Calculated properties

LDA run on HfNb7C6Si2 in #156, P substituting for C (P(C)) (site 2 of 6), doped with 16.7% phosphorus finished: electronic density of states near the Fermi level (within about 0.4 eV) = 0.427 states/eV per atom
r²SCAN run on TiCu2Al in #225, Ga substituting for Ti (Ga(Ti)), on 1 of 8 sublattice sites finished: substitution energy E_sub = 1.3 eV